DFT results

Task: estimate the HSE06 on r2SCAN+rVV10 geometries result for layered hexagonal GaN doped with 8.33 cat% Lu, held flat (clamped to the wurtzite phase's (0001) plane at -3% biaxial strain, one quasi-random Ga44Lu4N48 cell) (remark: not checked against measurements).
Answer: E_VBM − E_VBM(wurtzite film), aligned at the anions 0.11 eV and bottom of the conduction band relative to that in the wurtzite film after aligning at the anion sites -0.68 eV

Task: estimate the CCSD(T)//ωB97X-D3(BJ) result for the gas-phase dissociative electron attachment e⁻ + SeBr(NH2) → Se(NH2) + Br⁻ (remark: not checked against measurements).
Answer: E_th (thermochemical, 0 K) -1.19 eV

Task: estimate the PBEsol on HSE06 geometries result for N on Si's site next to a vacancy of Si in diamond cubic Si in Fd-3m (charge 0, spin 1/2, about Cs symmetry, nucleus: Si with 4 Si at 2.35 to 2.37 Å, 3.82 Å from the atom with the most spin, mean of 2 alike).
Answer: integrated spin magnetization in the atom's Voronoi volume 0.035 electrons

Task: estimate the r2SCAN+rVV10 result for SiH3(NMe2) adsorbed on fluorinated monoclinic HfO2(-111), with 18.3 F per nm² (coverage 0.76 per nm², intact) (remark: the surface is metastable, as it has a lower form; a bond of the surface opens).
Answer: shortest N(adsorbate)-Hf(surface) bond length 2.42 Å, largest change in Si-N bond length on adsorption 0.113 Å, largest change in C-N bond length on adsorption 0.051 Å and largest change in Si-H bond length on adsorption -0.026 Å

Task: estimate the PBE0-D3(BJ)//ωB97X-D3(BJ) result for the gas-phase dissociative electron attachment e⁻ + ZnEt(CF3) → ZnEt + CF3⁻ (remark: not checked against measurements).
Answer: E_th (thermochemical, 0 K) 1.47 eV

Q: What does LAK on r2SCAN geometries give for InAs (F-43m) with Ge on 3.12% of the As sites (5.6×10²⁰ cm⁻³) (periodic array of neutral dopants, at the undoped r2SCAN+rVV10 lattice, no spin-orbit coupling) (remark: not checked against measurements)?
A: The relative band velocity at E_F (doped/undoped, with the dopant-array band-folding correction) is 1.01, the fraction of spectral weight remaining in the unfolded band at the Fermi surface (FS) is 82 %, the germanium admixture in the band at the Fermi energy is 9.1 % and the Fermi-surface band character from the original atom on the dopant site, before substitution is 2.3 %.

Task: estimate the PBE0-D3(BJ)//ωB97X-D3(BJ) result for the gas-phase dissociative ionization e⁻ + Si(NMe2)(OH) → Si(OH)⁺ + NMe2 + 2 e⁻ (remark: not checked against measurements).
Answer: E_th (thermochemical, 0 K) 10.63 eV

Task: estimate the rev-vdW-DF2 result for EtCpH adsorbed on Co/Si-terminated CoSi2(110) (EtCpH: 1-ethylcyclopentadiene).
Answer: shortest adsorbate-to-substrate C–Si bond distance 1.95 Å and maximum C-C bond length within the adsorbate 1.58 Å

Task: estimate the DD-RSH-CAM result for C_O in magnesium aluminate spinel in Fd-3m, cubic (remark: this charge state isn't settled).
Answer: d_NN(C–Al) at q = 0 2.03 Å, displacement of C from the lattice site in charge state 0 0.11 Å, d_NN(C–Al) at q = -1 1.95 Å, displacement of C from the lattice site in charge state -1 0.06 Å, d_NN(C–Al) at q = -2 1.90 Å and displacement of C from the lattice site in charge state -2 0.10 Å

Q: What does RPBE give for PH3 adsorbed on a bare NiSi(010) slab, Pnma convention with the shortest lattice constant along b (coverage 0.89 per nm², reacted: split into PH2 (on Si) and H (on Si), 1 P-H bond opened) (remark: not checked against measurements; the thin slab distorts; the surface is metastable, as it has a lower form; other products may be lower)?
A: The reactive adsorption energy from the gas (negative if exothermic) is -1.14 eV.

Q: What does PBEsol ΔSCF on r2SCAN geometries give for Mg on Si's site next to interstitial H in beta-Si3N4 in P63/m (charge -1, atom: Mg with 4 N at 1.91 to 2.03 Å, part of the defect) (remark: such values missed their lab check, which had only other elements; the frozen core may make Mg's shifts 10 to 20% too large)?
A: The ΔE_B(Mg 2p) relative to Mg_Si (q = -2) is 0.89 eV.

Q: What does HSE06 hybrid DFT give for a nearest-neighbor V_C–Ti_Si pair in 4H-silicon carbide in P63mc, hexagonal (4H polytype, charge -1, spin 1/2, on the hexagonal site of C and the quasi-cubic site of Si, about Cs symmetry, nucleus: Ti with 3 C at 2.07 to 2.19 Å and 1 Si at 2.63 Å, part of the defect and with the most spin) (remark: not checked against measurements)?
A: The ⁴⁷Ti quadrupolar coupling constant is -4.64 MHz and the EFG asymmetry (V_xx − V_yy)/V_zz is 0.46.

Q: What does harmonic transition-state theory on RPBE//rev-vdW-DF2 give for the reaction H2* + I* → HI* + H* on Al-terminated γ-TiAl(110) (remark: probably too high; only an estimate, as no saddle converged)?
A: The log₁₀(k_1/s⁻¹), forward step, per site with θ = 1 for each adsorbed reactant, T = 200 °C is -4.8, the log₁₀(k_1/s⁻¹), forward step, per site with θ = 1 for each adsorbed reactant, T = 300 °C is -2.0, the log₁₀(k_1/s⁻¹), forward step, per site with θ = 1 for each adsorbed reactant, T = 400 °C is -0.1 and the log10 k_b (s⁻¹ per site, unit coverages) at 300 °C is 7.0.

Q: What does r2SCAN-D4//ωB97X-D3(BJ) give for gaseous MoClBr (name: bromochloromolybdenum) (remark: not checked against measurements)?
A: The vertical ionization energy is 8.53 eV, the adiabatic ionization energy (AIE) is 8.41 eV, the vertical first electron affinity is 1.80 eV, the adiabatic electron affinity (EA_a) is 2.44 eV and the VDE of the anion is 2.75 eV.

Task: estimate the unimolecular rate theory on PBE0-D3(BJ) result for gaseous Al(N(CH3)2)2I (10 Pa in 100 Pa of N2) (remark: the same calculation in ωB97M-V missed its lab check on main-group rates).
Answer: log10 of the total unimolecular decomposition rate constant in s⁻¹ at 100 °C, one-step channels -10.1, log10 of the total unimolecular decomposition rate constant in s⁻¹ at 200 °C, one-step channels -5.1, log10 of the total unimolecular decomposition rate constant in s⁻¹ at 300 °C, one-step channels -1.8, log10 of the total unimolecular decomposition rate constant in s⁻¹ at 400 °C, one-step channels 0.4 and temperature at which the total single-step unimolecular decomposition rate constant reaches 0.01 s⁻¹ 295 °C

Task: estimate the ωB97M-V//PBE0-D3(BJ) result for the gas-phase reaction MoO2(iPr-amd)2 + H2 → MoO2H(iPr-amd) + HiPr-amd (iPr-amd: N,N'-diisopropylacetamidinato) (remark: not checked against measurements).
Answer: single-step enthalpy barrier at 298 K from separated reactants 145.7 kJ mol⁻¹, Gibbs free energy of activation at 298 K and 1 bar (one step, relative to separated reactants) 186 kJ mol⁻¹, Gibbs free energy of activation at 500 K and 1 bar (one step, relative to separated reactants) 213 kJ mol⁻¹ and Gibbs free energy of activation at 700 K and 1 bar (one step, relative to separated reactants) 240 kJ mol⁻¹